First-principles data

r²SCAN's harmonic phonons run on ThH2Br2 (space group No. 164) finished: fixed-lattice zero-point renormalisation (ZPR) of the bandgap using r2SCAN phonons = -270 meV, fixed-cell band-gap renormalisation at 300 K using r2SCAN phonons = -465 meV